compound	symmetry	system	method	remark	result
Nb-Cu-Al compound Nb₂CuAl	Pmmm	+2% (001) biaxial strain	DFT (PBEsol)	doubtful	strain energy Es 8.550 meV atom⁻¹
Hg2Mg3S4Se	R3m	+2% biaxial strain in the (0001) plane	DFT (PBEsol)	-	strain energy Es 5.053 meV atom⁻¹; ⟨σ∥⟩ (tension positive) 1.677 GPa
aluminum tantalum niobium sulfide (Al₂TaNbS₈)	C2	+3% biaxial (001) strain at constant perpendicular cell length	DFT (PBEsol)	-	strain energy Es 5.239 meV atom⁻¹; ⟨σ∥⟩ (tension positive) 1.197 GPa
Si₅CGe₄	R3m	under uniaxial strain of +1% in the [1-100] direction	PET-OMAD-S (machine-learned potential)	-	strain energy Es 0.762 meV atom⁻¹; σ (uniaxial, tension positive) 1.242 GPa